At the HSE06 hybrid DFT level, cubic IrNb3 (Pm-3n, No. 223) shows a density of states within about 0.4 eV of the Fermi level of 0.406 states/eV per atom.

At the HSE06 hybrid DFT level, L12 TiPt3 (Pm-3m) (-2% uniaxial strain along [111]) shows a density of states within about 0.2 eV of the Fermi level of 0.208 states/eV per atom, a mean Fermi velocity of 3.662 10⁵ m/s, an energy relative to the unstrained cell of 7.610 meV/atom and a uniaxial stress, positive in tension of -8.182 GPa.

At the DFT (PBEsol) level, tetragonal BeCsP (P4/nmm, No. 129) (remark: doubtful) shows a static permittivity of 15.1.

At the r²SCAN+rVV10 level, CdI2-type VTe2 (-4.5% biaxial strain in the (0001) plane) shows a density of states within about 0.2 eV of the Fermi level of 0.580 states/eV per atom, a mean Fermi velocity of 2.376 10⁵ m/s, a spin polarisation near the Fermi level of 70.07 % and a largest spin moment on one atom of 1.562 μB.

At the PBE0 level, rhombohedral InB4NAs4 (R3m, No. 160) (-2.4% biaxial strain in the (10-10) plane) shows a calculated band gap of 1.67 eV.

According to DFT (PBEsol), trigonal In3CuCo (P3m1, No. 156) (remark: without LO-TO splitting) has a top optical phonon of 211 cm⁻¹.

At the G0W0+BSE level, Mg3Zn5O8 (P3m1) shows a refractive index at 589 nm with excitons of 1.904.

At the SevenNet-0+D3(BJ) (machine-learned potential) level, monoclinic ScK2SbTe2S2 (P2/m, No. 10) shows a volume of 29.0 Å³ per atom.

At the PET-OMat-S+D3(BJ) (machine-learned potential) level, MgZn2O3 (P3m1) (+4.5% biaxial strain in the (0001) plane) shows an energy relative to the unstrained cell of 35.66 meV/atom and a mean in-plane stress, positive in tension of 10.12 GPa.

According to MS0, trigonal BiMnLaO6 (P312, No. 149) (remark: not the ground state; doubtful) has a hole mass (harmonic mean over directions) of 3.435 m_e.

At the r2SCAN meta-GGA level, cubic HfHgF6 (Fm-3m, No. 225) shows a mean electron mass of 0.73 electron masses.

According to revM06, trigonal Al2InP3 (P3m1, No. 156) (+1% biaxial strain in the (0001) plane, other dimensions held) has a calculated band gap of 3.35 eV.

At the SCAN level, trigonal ZnGa2Ni3 (P-3m1, No. 164) shows a volume of 11.6 Å³ per atom.

According to SCAN0, Li2SiS3 (Cmc21) has a calculated smallest direct gap of 5.350 eV.

According to HSE06 hybrid DFT, tetragonal Ca2Sr2Sb2S (I4/mmm, No. 139) has a density of 3.821 g/cm³, a mean distance to the nearest neighbour of 2.921 Å, a lattice constant a of 5.186 Å, a lattice constant c of 17.16 Å and a mean distance from the Sb site to its 9 nearest neighbours of 3.559 Å.

According to HSE06 hybrid DFT, AgNiSn (P4/nmm) has a density of states within about 0.2 eV of the Fermi level of 0.440 states/eV per atom.